Computed values

Task: estimate the HSEsol result for CdTi2SnO6 (R3, #146).
Answer: calculated E_g (direct) 2.839 eV

Task: estimate the PET-MAD-S 1.6 (machine-learned potential) result for ordered Si0.5Ge0.25Sn0.25 (Pmm2, #25) ((001) plane strained biaxially by +1%).
Answer: mean atomic volume 24.4 Å³ per atom

Task: estimate the DFT-PBE result for MoMnPb2Sn2 (C222).
Answer: highest spin moment of any atom 3.230 μ_B

Q: What does DFT-PBE give for ordered In1.5Al0.5O3 (R3, #146) ((0001) plane strained biaxially by +0.8%)?
A: The mean atomic volume is 12.1 Å³ per atom.

Q: What does DFT-PBEsol give for PbSrTiSnO6 (P4/mmm, #123)?
A: The electron effective mass is 0.64 m_0.

Task: estimate the DFT-PBE result for MgPtTiO4 (Imma, #74) (uniaxially strained by -1% along [001]).
Answer: calculated energy gap 0.00 eV

Q: What does DFT-PBE give for TiYAl2O6 (I-42m, #121)?
A: The highest spin moment of any atom is 0.719 μ_B.

Task: estimate the DFT-PBEsol result for K2NiF4-type Sr2SnO4 (I4/mmm, #139) ((100) plane strained biaxially by -2.4%).
Answer: lowest q = 0 optical phonon frequency ν_opt (minus sign if imaginary) 73.23 1/cm